First-principles data

- monoclinic HfO2 (P21/c), In on Hf's site next to Si on Hf's site, charge 0, spin 1/2, about C1 symmetry, nucleus: Hf with 7 O at 2.02 to 2.33 Å, 3.54 Å from the atom with the most spin: HSE06 (remark: a lower, rearranged state exists) Voronoi atomic spin population ρ -0.001 electrons, d-projected spin magnetization within the atom's PAW sphere -0.001 electrons